Computed values

Q: What does r2SCAN give for Fe5 V3 [Im-3m]?
A: The m(V) is -1.34 μB.

Task: estimate the r2SCAN result for MoNi4Pt3 [Immm].
Answer: m(Mo) 0.18 μB

Q: What does r2SCAN+U+rVV10 give for Mn5O9F [P1]?
A: The m(F) is 0.04 μB.

Task: estimate the r2SCAN result for Co1 Pt2 Zn1 [P4/mmm].
Answer: m(Co) 2.23 μB and m(Pt) 0.20 μB

Task: estimate the r2SCAN+U result for MnSnMoO6 [P42nm].
Answer: m(Mn) 3.44 μB and m(Mo) 0.58 μB

Q: What does r2SCAN+rVV10 give for Ce3 La1 Rb4 S8 [R-3m]?
A: The m(Ce) is 0.99 μB.

Q: What does r2SCAN give for Li6Yb(BO3)3 [P21/c]?
A: The m(Yb) is 0.91 μB.

Q: What does r2SCAN+U give for Cu3 O12 Rh4 Sr1 [Im-3]?
A: The m(Cu) is 0.65 μB, the m(Rh) is 0.50 μB and the m(O) is 0.21 μB.

Q: What does r2SCAN give for Ga1 Nb1 Ni1 Rh1 [I-4m2]?
A: The m(Nb) is 0.19 μB, the m(Ni) is 0.61 μB and the m(Rh) is 0.18 μB.

Task: estimate the r2SCAN result for Al2 Fe9 V1 [P4/mmm].
Answer: m(V) -1.85 μB and m(Al) -0.16 μB

In the lab, Ba2 F6 Ni1 (tetragonal, I4/mmm) shows an ordered moment of 1.9 μB (for Ni, 4.2 K).
Q: What does r2SCAN+U give for Ba2 F6 Ni1 [Cmce]?
A: The m(Ni) is 1.71 μB.

Task: estimate the r2SCAN+rVV10 result for Cs2AgPuI6 [C2/m].
Answer: m(Pu) 4.91 μB